Computed values

At the PBEsol on HSE06 geometries level, the Mn-Cd pair (Mn_Ga–Cd_Ga) in wurtzite GaN (charge +1, spin 1, about Cs symmetry, nucleus: Ga with 4 N at 1.88 to 2.05 Å, 3.26 Å from the atom with the most spin, mean of 2 alike) (remark: the isotropic part lacks core polarization) shows an isotropic hf interaction constant a of ⁶⁹Ga of 23.2 MHz and a ⁶⁹Ga anisotropic hyperfine parameter b (A∥ = a + 2b) of 2.07 MHz.